{"compound": "orthorhombic B2MoNi", "space_group": "Pnma, orthorhombic", "system": "(101) face, nonmagnetic calculation", "method": "r2SCAN", "E_surf [J/m2]": 2.93}